Task: estimate the DFT (r2SCAN) result for LiAlZr2O6 [P4/mmm].
Answer: V/N 13.2 Å^3/atom

Task: estimate the MACE-MPA-0 (machine-learned potential) result for VNbO₄ [#119] ((001) biaxial strain, ε = +1%).
Answer: E_strain 2.184 meV atom⁻¹ and avg. in-plane stress (+ = tension) 2.730 GPa